Crystal, Symmetry, Method, Remark, Result
Ru2TaIn, Fm-3m, DFT-r2SCAN, -, C11 396 GPa; C12 165 GPa; C44 129 GPa
Ca2RuO4 (dicalcium ruthenate), Pbca, DFT-r2SCAN, -, C11 150 GPa; C12 123 GPa; C13 108 GPa; C22 185 GPa; C23 118 GPa; C33 235 GPa
CaCuSiO4·H2O, P21/c, DFT-r2SCAN, -, C11 146 GPa; C12 59.4 GPa; C13 56.7 GPa; C22 151 GPa; C23 69.8 GPa; C33 193 GPa
YTaN2, R-3m, DFT-r2SCAN, -, C11 435 GPa; C12 141 GPa; C13 172 GPa; C33 442 GPa; C44 183 GPa; C14 49.0 GPa
Y6C3OS2, C2/m, DFT-r2SCAN, -, C46 6.9 GPa
Nb2VW8, C2/m, DFT-r2SCAN, -, C46 1.6 GPa
Zr2C (dizirconium carbide), R-3m, DFT-r2SCAN, -, C11 278 GPa; C12 65.3 GPa; C13 55.3 GPa; C33 208 GPa; C44 38.3 GPa; C14 -21.7 GPa
C10H19Br2N3, P21, r2SCAN+rVV10, -, C44 9.0 GPa; C55 4.5 GPa; C66 4.2 GPa; C15 1.6 GPa; C25 -2.2 GPa; C35 2.6 GPa
BaBiIO6, P312, DFT-r2SCAN, -, C11 142 GPa; C12 111 GPa; C13 42.2 GPa; C33 68.5 GPa; C44 26.9 GPa; C15 -5.0 GPa
Sr2GeO4 (strontium orthogermanate), P21/m, DFT-r2SCAN, -, C11 124 GPa; C12 32.8 GPa; C13 60.7 GPa; C22 76.2 GPa; C23 39.5 GPa; C33 144 GPa
Ca2Pt3Ga4Sn, P-4m2, DFT-r2SCAN, -, C11 118 GPa; C12 76.1 GPa; C13 91.7 GPa; C33 156 GPa; C44 26.0 GPa; C66 22.6 GPa
C7H13NO2, P-1, r2SCAN+rVV10, -, C45 -1.5 GPa; C46 -0.7 GPa; C56 -2.4 GPa
Cu3SbTe4, I-42m, r2SCAN+rVV10, -, C11 76.2 GPa; C12 48.6 GPa; C13 47.4 GPa; C33 74.4 GPa; C44 28.5 GPa; C66 26.1 GPa
Pr(NH2SO3)3·2H2O, P-1, r2SCAN+rVV10, -, C24 -1.3 GPa; C25 4.3 GPa; C26 -3.6 GPa; C34 -7.7 GPa; C35 5.7 GPa; C36 -3.0 GPa
HgSe (mercury selenide), Pnma, r2SCAN+rVV10, -, C11 27.4 GPa; C12 11.1 GPa; C13 18.3 GPa; C22 65.4 GPa; C23 29.4 GPa; C33 36.2 GPa
LaMgNiIn3, Pmma, DFT-r2SCAN, -, C11 106 GPa; C12 57.7 GPa; C13 41.3 GPa; C22 118 GPa; C23 41.7 GPa; C33 118 GPa
Mg2PdAu2, C2/m, DFT-r2SCAN, elastically unstable, C11 176 GPa; C12 88.9 GPa; C13 68.5 GPa; C22 174 GPa; C23 67.3 GPa; C33 178 GPa
Zr2Al3Si2, C2/m, DFT-r2SCAN, -, C11 251 GPa; C12 76.4 GPa; C13 69.2 GPa; C22 217 GPa; C23 96.0 GPa; C33 194 GPa
AgB4O6F, C2, DFT-r2SCAN, -, C46 1.6 GPa
Y9Mg3C2, P-3m1, DFT-r2SCAN, -, C11 101 GPa; C12 36.7 GPa; C13 23.7 GPa; C33 112 GPa; C44 22.1 GPa; C14 -15.2 GPa
Eu2BN2Br, R-3m, DFT-r2SCAN, -, C11 85.3 GPa; C12 36.5 GPa; C13 34.9 GPa; C33 80.6 GPa; C44 12.5 GPa; C14 5.3 GPa
La2Rh2Al, C2/c, DFT-r2SCAN, -, C11 114 GPa; C12 70.1 GPa; C13 70.4 GPa; C22 105 GPa; C23 87.7 GPa; C33 123 GPa
LaY5P6, C2/m, DFT-r2SCAN, -, C44 71.8 GPa; C55 71.6 GPa; C66 59.4 GPa; C15 -17.0 GPa; C25 16.7 GPa; C35 -0.1 GPa
La6In2ON, Fm-3m, r2SCAN+rVV10, -, C11 136 GPa; C12 40.1 GPa; C44 42.0 GPa